{"formula": "a-Al₂O₃ with a surface OH coverage of 7.2 per nm²", "case": "reaction O-[C3H9Si]* + WCl5 → O-WCl4* + [C3H9Si]Cl at a full inhibitor layer of (dimethylamino)trimethylsilane (bound by SiMe3(NMe2) + H* → SiC3H9* + C2H7N; 2.7 per nm²), less one molecule per cell,, 1.11 nm² cell, gas at 10 Pa", "xc": "transition-state theory on rev-vdW-DF2//r²SCAN+rVV10", "remark": "not checked against measurements; one patch of a glass that a learned potential made; the slab has a lower form; with estimated vibrations", "log10 of the rate constant from the adsorbed state in s⁻¹ at 400 °C": 1.8}
{"formula": "a regular Al-O bond near the interface of amorphous Al2O3 on amorphous SiO2", "case": "0.6 Å into the amorphous Al2O3 from interface 1, total charge 0, reaction: Al-O + H2O → Al-OH + H-O", "xc": "RPBE", "remark": "one path at one site in one model; the bonds that change differ from those named; an end point may not be fully relaxed; not checked against measurements", "initial-state energy relative to the isolated neutral site and gas-phase H₂O [eV]": -0.08}
{"formula": "B-Nb₂O₅", "sg": "C2/c", "case": "titanium substituting for niobium", "xc": "DD-RSH-CAM", "remark": "this method missed its lab check", "highest stable charge state [e]": 3, "lowest stable charge state q [e]": -1}
{"formula": "ζ′-Au₅Sn", "case": "r2SCAN structure", "xc": "r²SCAN + Boltzmann transport with a constant mean free path", "remark": "this method missed its lab check; the mean Hall coefficient's sign depends on the scattering that is assumed; the bands' parts of the mean Hall coefficient nearly cancel, so unequal scattering could change even its sign", "low-field Hall coefficient R_0 for H ∥ a at T = 295 K [×10⁻¹⁰ m³/C]": 0.674, "ordinary Hall coefficient R_0 in the low-field limit (T = 295 K, H ∥ c, negative for electrons) [×10⁻¹⁰ m³/C]": -0.097, "ordinary Hall coefficient R_0 in the weak-field limit at 295 K, averaged over directions (negative for electron-like carriers) [×10⁻¹⁰ m³/C]": 0.417}
{"formula": "N_O in a-InGaZnO₄", "case": "at an O site originally bonded to Ga at 1.85 Å, Zn at 2.05 Å, In at 2.16 Å, In at 2.55 Å", "xc": "DD-PBE0", "remark": "a learned potential made the glass; not checked against measurements, and a related check on crystals missed; a single hole may be bound too weakly; one site in one model", "(0/+) donor level below the conduction band [eV]": 1.29, "(−/0) acceptor level below the conduction band [eV]": 1.19, "(0/+) donor level above the valence band [eV]": 2.04, "(−/0) acceptor level above the valence band [eV]": 2.14}
{"formula": "diamond cubic Si", "sg": "Fd-3m", "case": "titanium interstitial, charge +2, spin 1, about C3v symmetry, nucleus: Si with 4 Si at 2.34 to 2.42 Å and 1 Ti at 2.51 Å, 2.51 Å from the atom with the most spin", "xc": "HSE06", "remark": "the isotropic part lacks core polarization", "Fermi-contact hyperfine coupling a for silicon-29 [MHz]": 4.67, "²⁹Si dipolar hyperfine coupling T (A∥ = a_iso + 2T) [MHz]": 0.44}
{"formula": "gas-phase dissociation BMe2(NMe2)⁺ → BMe2⁺ + NMe2", "xc": "ωB97M-V//ωB97X-D3(BJ)", "remark": "not checked against measurements", "ΔE_diss(0 K) [eV]": 2.80}
{"formula": "the third transition state in the aqueous cleavage of the Sn-O bond of Sn(OH)3-OIn(OH)2(H2O) (a cluster model of an oxide of In, Ga, Zn or Sn, such as IGZO or ITO) by H2O2 (keeping its O-O bond)", "case": "3 further explicit waters, etchant at 1 mol/L, a path on which the metal first binds the new group; at this point: Sn-O breaks", "xc": "ωB97M-V/SMD//B3LYP-D4", "Wiberg index of the scissile Sn–O bond to the leaving group": 0.05, "q_IAO(central Sn) [e]": 1.94, "IAO atomic charge on the departing O atom [e]": -0.91}
{"formula": "gas-phase reaction AlH2(EtCp) → AlH + EtCpH", "case": "EtCpH: 1-ethylcyclopentadiene", "xc": "transition-state theory on PBE0-D3(BJ) with Lindemann falloff", "remark": "the same calculation in ωB97M-V missed its lab check on main-group rates; the saddle lies below the separated products; a bond opens before this saddle, over an unknown barrier", "log10(k_max / s⁻¹) at 300 °C in 100 Pa N₂, with k_max an upper bound on the rate constant": -5.0}
{"formula": "freestanding (112)-oriented tetragonal Hf₀.₅Zr₀.₅O₂ (P42/nmc) thin film with a thickness of 8 cation layers", "case": "indexed on a 3.6 × 3.6 × 5.2 Å cell, Hf and Zr in alternate planes, 2×1 cell, bare", "xc": "r²SCAN+rVV10", "remark": "not checked against measurements; it may have no barrier to the lower form; only metastable", "surface energy σ (mean of both faces) [J/m2]": 1.98, "E − E(bulk monoclinic P21/c) [meV per cation]": 662.1, "relative energy (vs. this slab's lowest-energy structure found) [meV per cation]": 60, "magnitude of the vacuum-level step across the film [eV]": 0.00}
{"formula": "densified vitreous SiO₂", "case": "one Ne atom, at one cell's bottleneck, centred 1.93 Å from the nearest atom of the undisturbed glass, closest contact Ne to O 2.20 Å", "xc": "r²SCAN on r²SCAN+rVV10 geometries", "remark": "not checked against measurements; the glass is a bond-switching model", "activation energy of permeability (peak of the lowest-barrier path across the glass, gas-phase reference) [eV]": 1.27, "diffusion barrier (highest point on the lowest-barrier path through the glass, relative to the lowest-energy site) [eV]": 1.22}
{"formula": "Ge DB backed by three Ge atoms near the Ge(001)/GeO₂ interface", "case": "1.4 Å into the Ge from interface 2", "xc": "HSE06", "remark": "one site in one model; shallow levels aren't counted", "ground-state charge state in the p-type limit (E_F at the Ge VBM) [e]": 0.00, "charge state of lowest formation energy at the Ge conduction band minimum [e]": -1}
{"formula": "InP (F-43m) with Bi on 3.12% of the P sites (6.1×10²⁰ cm⁻³)", "case": "periodic array of neutral dopants, at the undoped r2SCAN+rVV10 lattice, no spin-orbit coupling", "xc": "r2SCAN", "remark": "not checked against measurements", "conduction band velocity normalized to the undoped band's at the level one electron per dopant would reach (corrected for the dopant array's band folding)": 1.01, "unfolded CB spectral weight at E_F assuming 1 e⁻ per dopant [%]": 97, "bismuth admixture in the conduction band at the level reached if each dopant gave one electron [%]": 0.7, "projection of the pristine host conduction band onto the atom the dopant replaces, at the Fermi energy assuming one electron per dopant [%]": 1.2}
{"formula": "thermal ALD of Ir on Ir(111) using Ir(Me-amd)(CO)₂ and CH₃CH(CH₃)OH", "case": "doses: 10 Pa for 2 s then 100 Pa for 10 s, with 5 s purges, Me-amd: N,N'-dimethylacetamidinate", "xc": "a mean-field microkinetic model on optB88-vdW//rev-vdW-DF2 (worse than guessing on published processes)", "remark": "this model missed its lab check; the model has no sink for the precursor's carbon, so any that stays limits growth; no growth of Ir, with solid C favoured; that may be false, as this functional puts deposition too far uphill", "net Ir loading per cycle at T = 100 °C [atoms/nm²]": 0.089}
{"formula": "bare (0001)-oriented β-Si₃N₄ surface", "case": "N atom (bonded to 2 C and Si, and to Si of the surface) of intact adsorbed SiMe3(NMe2), coverage 0.67 per nm²", "xc": "r²SCAN ΔSCF on r²SCAN+rVV10 geometries", "remark": "its lab check passed, but had no case like this; the surface is metastable, as it has a lower form; at best metastable, as a reacted form is lower", "N 1s XPS peak position on a binding-energy scale zeroed at the adsorbate-free surface's vacuum level and calibrated with one measured line [eV]": 405.76, "N 1s chemical shift referenced to the substrate's own N 1s line [eV]": 3.12, "ΔBE_initial(N 1s) vs. substrate peak [eV]": 2.87, "final-state (screening) contribution to the N 1s binding energy shift from the substrate line [eV]": 0.25}
{"formula": "aqueous-phase [Pt(C₂H₄NO₂)(H₂O)₂]+", "case": "square planar, singlet, ligand bound by 1 amine N and 1 carboxyl O; ligand, in any protonation state: glycinate", "xc": "B3LYP-D4/C-PCM with 12 explicit outer waters", "average distance from platinum to the coordinated carboxyl oxygen [Å]": 1.996, "d_av(Pt–N_amine) [Å]": 2.028, "Pt–water bond distance (avg.) [Å]": 2.076, "hydrogen-bond number N_HB (donor: solute, acceptor: outer waters)": 5, "number of hydrogen bonds donated to the solute by outer-shell water molecules": 4}
{"formula": "formation of [SiF₄(OH)₂]²⁻ from [SiF₃(OH)₃]²⁻ and HF in aqueous solution with release of H₂O", "xc": "ωB97M-V/SMD//B3LYP-D4 with 12 explicit outer waters plus a DLPNO-CCSD(T) correction found without them", "remark": "not checked against measurements, and ωB97M-V/SMD's mean absolute error on binding constants is 1.8 log units", "decadic logarithm of K_eq at 25 °C": 6.6}
{"formula": "reaction Ru(MeCp)2(g) + 12 (CH3)2NNH2(g) → Ru(s) + 12 CH3NCH2(g) + 12 HCN(g) + 19 H2(g)", "xc": "ωB97M-V with measured sublimation enthalpies", "remark": "this method missed its lab check", "enthalpy of reaction at 298 K [eV]": 16.68}
{"formula": "BHOH adsorbed on the W(110) surface", "xc": "rev-vdW-DF2", "net Bader charge of the adsorbate [e]": -0.51, "adsorption-induced work function change at a coverage of one adsorbate per 1.14 nm² [eV]": -0.02, "wavenumber of the stiffest harmonic adsorbate mode [cm^-1]": 3661}
{"formula": "NiSi", "sg": "Pnma", "case": "Pt on Ni's site", "xc": "optB86b-vdW on r²SCAN geometries", "remark": "not checked against measurements", "heat of solution of platinum (references: bulk Pt and bulk Ni) [eV]": -0.17}
{"formula": "fluorinated bixbyite In2O3(111), with 3.4 bridging F per nm²", "case": "etch step *InF + *O + HF(g) + H2O(g) → *InF-F + *O-H + H2O(g) (HF splitting its H-F bond over InF and O, with H2O as the proton's relay), at a site with one In that starts bonded to O at 2.15, O at 2.16, O at 2.20, O at 2.25, O at 2.27 and F at 2.28 Å, 1.78 nm² cell", "xc": "RPBE//r²SCAN+rVV10", "remark": "not checked against measurements; other bonds change too; the path is probably at a poor site; the product isn't quite the equation's", "relative energy of the separated products (separated reactants = 0) [eV]": -0.47, "adsorbed product complex energy with respect to the isolated reactants [eV]": -0.74, "desorption energy of the gas-phase product [eV]": 0.26}
{"formula": "cubic Nb", "sg": "Im-3m", "case": "freestanding 2.97-nm-thick (111)-oriented thin film, 31 atomic layers, 300 K, current along [10-1]", "xc": "RPBE on rescaled r²SCAN geometries", "remark": "not checked against measurements; a slightly lower magnetic state may exist", "ballistic electrical conductance per unit transverse length [G₀/nm]": 27.2, "ballistic conductance normalised to cross-sectional area [×10¹⁵ S/m²]": 0.705, "ballistic conductance per unit area relative to bulk": 0.385, "bulk-normalized conductivity (CRTA, same τ as bulk)": 0.172}
{"formula": "amorphous InGaZnO_x (In/Ga/Zn molar ratio 2/1/1)", "case": "In atom (bonded to 6 O; 2.56 Å from the defect) at an O vacancy (charge +2; the missing O was bonded to 3 In and 1 Zn; nearest metals In at 2.2 Å, In at 2.6 Å, Zn at 2.7 Å, In at 2.7 Å and In at 3.3 Å)", "xc": "r2SCAN", "remark": "such values missed their lab check, which had only other elements; a learned potential made the glass; includes a lasting rearrangement of the glass", "¹¹⁵In quadrupole coupling C_Q (eQV_zz/h) [MHz]": 257, "EFG asymmetry parameter η": 0.75}
{"formula": "a parallel bilayer of InSe in AbbA BccB stacking", "case": "under a vertical pressure of 2 GPa, sites lettered from the bottom, anions in capitals", "xc": "r²SCAN+rVV10", "remark": "not checked against measurements", "E_VBM − E_vac (top-side vacuum, k at 0.19 of Γ→K) [eV]": -5.807, "layer 1 character of the valence-band maximum (bottom layer = 1) [%]": 50, "layer 2 character of the valence-band maximum (bottom layer = 1) [%]": 50, "Γ-point CB edge position vs. top vacuum level [eV]": -4.407, "share of the CBM partial charge density in layer 1 from the bottom [%]": 47, "share of the CBM partial charge density in layer 2 from the bottom [%]": 53}
{"formula": "LiF(100) surface", "case": "reaction Li(acac)* → Li vacancy + Li(acac)(g) at a top Li atom (originally bonded to 5 F), 1.18 nm² cell", "xc": "rev-vdW-DF2//r²SCAN+rVV10", "remark": "not checked against measurements", "E_des of the etch product [eV]": 2.11}
{"formula": "antipolar orthorhombic (Pbca) Hf₀.₅Zr₀.₅O₂ doped with 6.25 cat.% Ce", "case": "clamped to the polar phase's (001) plane at +2% biaxial strain, in its own lowest orientation, one quasi-random Hf15Zr15Ce2O64 cell", "xc": "r2SCAN", "remark": "not checked against measurements", "ΔE relative to the polar Pca2_1 film [meV per formula unit]": -10.9}
{"formula": "amorphous Ga-Zn oxide (Ga:Zn = 2:1)", "case": "Ga atom (bonded to 4 O; 2.95 Å from the defect) at an O vacancy (charge +2; the missing O was bonded to 2 Ga and 1 Zn; nearest metals Zn at 2.6 Å, Ga at 2.9 Å, Ga at 3.0 Å, Ga at 3.1 Å and Ga at 3.2 Å)", "xc": "HSE06 on r²SCAN geometries", "remark": "such values missed their lab check; a learned potential made the glass", "nuclear quadrupole coupling constant C_Q of ⁷¹Ga [MHz]": -31.0}
{"formula": "gaseous BOCl", "case": "name: chlorooxoboron", "xc": "ωB97M-V without VV10//ωB97X-D3(BJ)", "remark": "not checked against measurements", "isotropic static electronic polarizability [Å3]": 4.35}
{"formula": "near-interface Si dangling bond (two Si neighbors and one O neighbor) in the HfO₂/nitrided SiO₂ gate stack on Si(001)", "case": "0.4 Å into the Si from interface 4, the lower (001) face of Si against SiO2", "xc": "HISS", "remark": "one site in one model; shallow levels aren't counted", "ground-state charge state in the p-type limit (E_F at the Si VBM) [e]": 1, "charge state of lowest formation energy at the Si conduction band minimum [e]": 0.00}
{"formula": "one Zr atom on free-standing graphene with a divacancy whose 4 rim atoms are replaced by O", "xc": "HSE06+rVV10 on r²SCAN+rVV10 geometries", "remark": "not checked against measurements; leaving the opening costs more", "penetration barrier through the sheet from the landing site [eV]": 1.50}
{"formula": "non-crystalline Ga-Zn oxide of metal composition Ga:Zn = 1:1", "case": "Zn atom (neighbours O at 1.97, 2.01 and 2.11 Å; H at 1.66 Å; nearest metal Zn at 2.64 Å; 1.66 Å from the defect) at interstitial H (charge -1; as H on metal; nearest metals Zn at 1.7 Å, Zn at 1.9 Å, Zn at 2.3 Å, Zn at 2.8 Å and Zn at 3.0 Å)", "xc": "r2SCAN", "remark": "not checked against measurements; a learned potential made the glass; usually not the lowest form at this charge; includes a lasting rearrangement of the glass; without the cell's charged background, about 0.2 eV higher per unit of positive charge; with the core hole its sign may differ", "initial-state Zn 1s core-level binding energy shift relative to the Zn average in the defect-free film [eV]": 0.74, "initial-state chemical shift of the Zn 1s XPS binding energy from the same atom's defect-free value [eV]": 0.40}
{"formula": "Rh growth on Rh(111) by thermal ALD, half-cycle A: Rh(CH₂CHCH₂)(CO)₂, half-cycle B: H₂O", "case": "doses: 10 Pa for 2 s then 100 Pa for 10 s, with 5 s purges", "xc": "a mean-field microkinetic model on RPBE//rev-vdW-DF2 (worse than guessing on published processes)", "remark": "this model missed its lab check; the model has no sink for the precursor's carbon, so any that stays limits growth; no growth of Rh, with solid C favoured; that may be false, as this functional puts deposition too far uphill", "net Rh loading per cycle at T = 100 °C [atoms/nm²]": 0.00}